Compound	Symmetry	Case	Functional	Remark	Cleaving energy [J m⁻²]
ZrNCl	R-3m, rhombohedral	two-dimensional (2D) nanosheet, 1L	PET-OMAD-S+D3(BJ) (machine-learned potential)	-	0.45
3R-GaSe	-	two-dimensional (2D) nanosheet, 1L	DFT (LDA)	-	0.15
tetragonal SnBaF₄	-	two-dimensional (2D) nanosheet, 1L	PBE+D3(BJ)	-	0.27
C	R-3m, rhombohedral	two-dimensional (2D) nanosheet, 2 layers thick	rev-vdW-DF2	doubtful: the cells may differ in a second way, such as a distortion that only some of them made, so their differences needn't come from the stated change	0.38
Bi₂SSeTe	R3m, rhombohedral	two-dimensional (2D) nanosheet, 1L	RPBE+D3	-	0.30
Sb₂Se₃	Pnma, orthorhombic	two-dimensional (2D) nanosheet, 3 layers thick	PET-OMat-S+D3(BJ) (machine-learned potential)	-	0.53
TaMoS4	Pmmn	sheet, 1 layer	DFT (LDA)	-	0.39
SnO	Pmn2₁, orthorhombic	two-dimensional (2D) nanosheet, 1L	PBE+D3(BJ)	-	0.39